According to RPBE molecular dynamics, one impact of a neutral 25 eV Cl atom on reconstructed clean β-Si3N4(0001) (θ = 0°, aim point 0.1 Å from the topmost Si, impact parameter 0.10 Å to an Si 0.6 Å below the top and 1.66 Å to an N at the top, T = 0 K) (remark: not checked against measurements; one trajectory, not a mean) has a relaxed vertical depth of the Cl left in or on the host, below its highest atom, negative above of -2.3 Å, a number of lost slab bonds between the atoms that remain, after relaxing of 4 and a number of bonds formed in the slab between the remaining atoms after relaxation of 2.